Calculated properties

Compound; Space group; Case; Functional; Remark; Result
gallium arsenide; F-43m, No. 216; C_Ga at the Ga core of the Frank partial bounding an intrinsic stacking fault, Burgers vector 1/3⟨111⟩, line along ⟨110⟩, fault plane (111), lowest core structure found, one defect per 16.0 Å of line; HSE06 on r2SCAN geometries; "the same calculation in r2SCAN missed its lab check in Si; includes the potential of a charged line, which depends on the cell"; "binding energy to the dislocation (positive = attractive) for a mid-gap Fermi level, charge state -1 at the core and +1 in the bulk 1.74 eV; defect–dislocation interaction energy at defect charge q = +1, with attraction counted as positive 1.43 eV; defect–dislocation interaction energy at defect charge q = -1, with attraction counted as positive 2.78 eV"
germanium; Fd-3m, No. 227; V_Ge at the 90° Shockley partial dislocation line, Burgers vector 1/6⟨112⟩, line along ⟨110⟩, glide plane (111), core structure: glide set, with the single-period reconstruction, one defect per 16.1 Å of line; dielectric-dependent r2SCAN hybrid on r2SCAN geometries; "the same calculation in r2SCAN missed its lab check in Si; an electronic state is unsure; may include the metastable core's own relaxation"; binding energy to the dislocation (positive = attractive) for a mid-gap Fermi level, charge state -1 at the core and -2 in the bulk 2.02 eV
silicon carbide; F-43m, No. 216; Nb_Si at the Si core of the Lomer edge dislocation, Burgers vector 1/2⟨110⟩, line along ⟨110⟩, glide plane (001), core structure: 5/7 ring, one defect per 12.3 Å of line; dielectric-dependent r2SCAN hybrid on r2SCAN geometries; "the same calculation in r2SCAN missed its lab check in Si; the crystal between the cell's cores is strongly sheared"; defect–dislocation interaction energy at defect charge q = +1, with attraction counted as positive 1.52 eV